First-principles data

[r2SCAN+rVV10 with HSE06 band edges] Pm-3n Mo3Ga(110) on Pbam Pb3O4(100) (remark: this method failed a lab check: a barrier's change between two metals on one substrate): electron injection barrier = -0.00239 eV, hole injection barrier = 1.74 eV
[r2SCAN+rVV10 with HSE06 band edges] rhombohedral AgScO2(11-20) with a hexagonal Re(0001) overlayer, lattice match 4 (remark: this method failed a lab check: a barrier's change between two metals on one substrate): electron injection barrier = 1.22 eV, hole injection barrier = 2.30 eV
[r2SCAN+rVV10 with HSE06 band edges] tetragonal LaCuOS(001) with a monoclinic Pd7Se2(001) overlayer (remark: this method failed a lab check: a barrier's change between two metals on one substrate): electron injection barrier = 1.91 eV, hole injection barrier = 0.949 eV
[r2SCAN+rVV10 with HSE06 band edges] tetragonal SrWO4(112) with a face-centered cubic Au(111) overlayer (remark: this method failed a lab check: a barrier's change between two metals on one substrate): electron injection barrier = 2.51 eV, hole injection barrier = 3.44 eV
[r2SCAN+rVV10 with HSE06 band edges] hexagonal MnTe(11-20) with a tetragonal TaMoN(001) overlayer (remark: this method failed a lab check: a barrier's change between two metals on one substrate): electron injection barrier = 0.340 eV, hole injection barrier = 0.725 eV
[r2SCAN+rVV10 with HSE06 band edges] cuprite Cu2O(110) with a hexagonal TaB2(10-11) overlayer (remark: this method failed a lab check: a barrier's change between two metals on one substrate): electron injection barrier = 1.06 eV, hole injection barrier = 0.890 eV
[r2SCAN+rVV10 with HSE06 band edges] rhombohedral KPrTe2(0001) with a bct In(110) overlayer, lattice match 3 (remark: this method failed a lab check: a barrier's change between two metals on one substrate; 4f levels left out): electron injection barrier = 0.596 eV, hole injection barrier = 1.01 eV
[r2SCAN+rVV10 with HSE06 band edges] cubic SrN2O6(111) with a hexagonal Re(0001) overlayer (remark: this method failed a lab check: a barrier's change between two metals on one substrate): electron injection barrier = 1.34 eV, hole injection barrier = 4.44 eV
[r2SCAN with HSE06 band edges] CoSi2–ZnSe(001) interface (remark: this method failed a lab check: a barrier's change between two contacts on one III–V crystal; this method failed a lab check: a barrier's change between two nitrides or other such compounds on Si or Ge): electron injection barrier = 1.09 eV, hole injection barrier = 1.20 eV
[r2SCAN+rVV10 with HSE06 band edges] SiO2(001) [P4_12_12] with a MAX-phase Ti2GaN(0001) overlayer (remark: this method failed a lab check: a barrier's change between two metals on one substrate): electron injection barrier = 2.69 eV, hole injection barrier = 4.86 eV
[r2SCAN+rVV10 with HSE06 band edges] tetragonal BaTe2(101) with a hexagonal Ti(10-11) overlayer, lattice match 2 (remark: this method failed a lab check: a barrier's change between two metals on one substrate): electron injection barrier = 1.22 eV, hole injection barrier = -0.140 eV
[r2SCAN+rVV10 with HSE06 band edges] Cd(0001)–KBr(001) interface: electron injection barrier = 2.35 eV
[r2SCAN+rVV10 with HSE06 band edges] orthorhombic BaBr2(100) with a face-centered cubic Au(111) overlayer (remark: this method failed a lab check: a barrier's change between two metals on one substrate): electron injection barrier = 2.56 eV, hole injection barrier = 2.63 eV
[r2SCAN+rVV10 with HSE06 band edges] P63/mmc Mg(0001) on Fm-3m Na2Te(111) (remark: this method failed a lab check: a barrier's change between two metals on one substrate): electron injection barrier = 1.04 eV, hole injection barrier = 1.68 eV
[r2SCAN+rVV10 with HSE06 band edges] antifluorite Na2O(110) with a cubic ScPt3(110) overlayer (remark: this method failed a lab check: a barrier's change between two metals on one substrate): electron injection barrier = 0.450 eV, hole injection barrier = 3.14 eV
[r2SCAN+rVV10 with HSE06 band edges] trigonal Pr2O2Se(01-11) with a face-centered cubic Al(100) overlayer (remark: this method failed a lab check: a barrier's change between two metals on one substrate; 4f levels left out): electron injection barrier = 0.802 eV, hole injection barrier = 2.20 eV